Computed values

1. tetragonal Sr₂ScTaO₆ (space group I4/m): HSE06 formation enthalpy -3.32 eV/atom
2. Ca3PdGa5 (space group P-62m): r²SCAN formation enthalpy -0.63 eV/atom
3. monoclinic potassium disilicate (space group C2/c), non-spin-polarized: r²SCAN formation enthalpy -2.64 eV/atom [experimental value: K2Si2O5 (monoclinic, Cc): formation enthalpy -2508.7 kJ/mol, or -2.889 eV/atom (298 K)]
4. rhombohedral HgSiO₃ (space group R3̄): HSE06 formation enthalpy -1.65 eV/atom
5. Ti₂AuN MAX phase: r²SCAN formation enthalpy -1.21 eV/atom
6. cubic tantalum phosphide (space group Fm3̄m), non-spin-polarized: r²SCAN formation enthalpy -0.48 eV/atom
7. tetragonal RbCl₃ (space group I4/mcm): r2SCAN+rVV10 formation enthalpy -1.27 eV/atom
8. orthorhombic LiW₂O₆ (space group Immm): r²SCAN formation enthalpy -2.33 eV/atom
9. Cs2HfF6 (space group P-3m1): r²SCAN formation enthalpy -3.72 eV/atom
10. ScHf2Os3Si3 (space group Amm2): r2SCAN+rVV10 formation enthalpy -0.90 eV/atom
11. orthorhombic Li₂VOF₅ (space group Imm2): r2SCAN+rVV10 formation enthalpy -2.98 eV/atom
12. cubic Hg₃Ga (space group Pm3̄m): r²SCAN formation enthalpy 0.11 eV/atom